{"formula": "EuPdP", "sg": "P63/mmc", "xc": "DFT-r2SCAN", "shear modulus [GPa]": 40, "Young modulus [GPa]": 104}
{"formula": "Li2MgBi", "sg": "F-43m", "xc": "DFT-r2SCAN", "remark": "the magnetic order is undecided", "maximum local magnetic moment [μ_B]": 0.19, "μ0M [T]": 0.10, "magnitude of the spin polarization at the Fermi level [%]": 15, "energy change from FM to the most stable non-FM ordering [meV per magnetic atom]": 14}
{"formula": "BaCe2ThO6", "sg": "P-3m1", "xc": "r2SCAN+U", "V/N [Å³/atom]": 16.6}
{"formula": "LaPtSb", "sg": "F-43m", "xc": "DFT-PBE", "D_calc [g cm⁻³]": 9.36, "cohesion energy [eV atom⁻¹]": 5.31, "N(EF) [per eV per atom]": 0.00}
{"formula": "boron oxyfluoride (BOF)", "sg": "P3m1", "xc": "r2SCAN+rVV10", "net magnetic moment μ [μB per atom]": 0.00}
{"formula": "Np2Zr3Si4", "sg": "P21/c", "xc": "DFT-r2SCAN", "D_calc [g cm⁻³]": 7.77, "energy relative to the most stable decomposition products [meV/atom]": -33, "cohesion energy [eV atom⁻¹]": 5.76, "N(EF) [per eV per atom]": 0.68}
{"formula": "BaDy2NiO5", "sg": "Immm", "xc": "DFT-PBE", "D_calc [g cm⁻³]": 8.00, "energy relative to the most stable decomposition products [meV/atom]": 85}
{"formula": "TaMn2B", "sg": "Fm-3m", "xc": "DFT-r2SCAN", "V/N [Å³/atom]": 11.3}
{"formula": "GdTiAsO6", "sg": "P312", "xc": "r2SCAN+U", "theoretical E_gap [eV]": 3.27}
{"formula": "SrHgTl", "sg": "P63mc", "xc": "DFT-r2SCAN", "D_calc [g cm⁻³]": 9.14, "energy relative to the most stable decomposition products [meV/atom]": 12, "cohesion energy [eV atom⁻¹]": 1.94, "N(EF) [per eV per atom]": 0.39}
{"formula": "AgFeF5", "sg": "C2/c", "xc": "r2SCAN+rVV10", "D_calc [g cm⁻³]": 4.49, "energy relative to the most stable decomposition products [meV/atom]": 17, "cohesion energy [eV atom⁻¹]": 3.86}
{"formula": "Mn2RhPd", "sg": "Fm-3m", "xc": "DFT-r2SCAN", "formation energy per atom [eV atom⁻¹]": -0.46}
{"formula": "zinc dichloride (ZnCl2)", "sg": "I-42d", "xc": "r2SCAN+rVV10", "formation energy per atom [eV atom⁻¹]": -1.42, "lab value": "formation enthalpy -415.3 kJ/mol (α, 298 K)"}
{"formula": "Ca2Si5N8", "sg": "Cc", "xc": "DFT-HSE06", "theoretical smallest valence-to-conduction band separation at the same k-point [eV]": 4.88, "D_calc [g cm⁻³]": 3.07, "energy relative to the most stable decomposition products [meV/atom]": -53}
{"formula": "zinc dibromide (ZnBr2)", "sg": "P3121", "xc": "r2SCAN+rVV10", "net magnetic moment μ [μB per atom]": 0.00}
{"formula": "NaCu2SiO4", "sg": "I-42m", "xc": "DFT-r2SCAN", "maximum local magnetic moment [μ_B]": 0.37, "μ0M [T]": 0.14, "magnitude of the spin polarization at the Fermi level [%]": 100, "energy change from FM to the most stable non-FM ordering [meV per magnetic atom]": 8}